Crystal, Symmetry, Functional, Result
Ti₂B₃, "Cmcm, No. 63", HSE06 hybrid DFT, DOS near EF (about ±0.4 eV) 0.221 states/eV per atom
P₂WO₈, "C2/m, No. 12", HSE06 hybrid DFT, computed width of the largest electronic gap close to EF 3.619 eV; computed ε(lowest unoccupied) − ε(highest occupied) 3.619 eV